We ran HSE06 hybrid DFT on Ca$_{3}$Al$_{2}$O$_{6}$ in #148 (carriers: electrons) and found that its smallest HSE06 direct gap between the first and second conduction bands near the band edge (up to 5 eV) is 1.42 eV.

When In$_{6}$WO$_{12}$ in #148 is calculated with HSE06 hybrid DFT, the smallest HSE06 direct gap between the first and second conduction bands near the band edge (up to 5 eV) is 0.85 eV.

We ran HSE06 hybrid DFT on PrInO$_{3}$ in #62 (remark: without spin-orbit coupling) and found that its smallest HSE06 direct gap between the first and second conduction bands near the band edge (up to 5 eV) is 2.22 eV.

We ran HSE06 hybrid DFT on Ba3SrSn2O6 in P-3m1 and found that its smallest HSE06 direct gap between the first and second conduction bands near the band edge (up to 5 eV) is 1.89 eV.

We ran HSE06 hybrid DFT on BaSrTi$_{2}$O$_{6}$ in #123 and found that its smallest HSE06 direct gap between the first and second conduction bands near the band edge (up to 5 eV) is 0.00 eV.

When SrGe2O5 in Cmce is calculated with HSE06 hybrid DFT, the smallest HSE06 direct gap between the first and second conduction bands near the band edge (up to 5 eV) is 0.76 eV.

We ran HSE06 hybrid DFT on Sr3Nd4O9 in Cc (remark: without spin-orbit coupling) and found that its smallest HSE06 direct gap between the first and second conduction bands near the band edge (up to 5 eV) is 0.04 eV.

When Zn$_{2}$AlPN$_{4}$ in #82 is calculated with HSE06 hybrid DFT, the smallest HSE06 direct gap between the first and second conduction bands near the band edge (up to 5 eV) is 0.02 eV.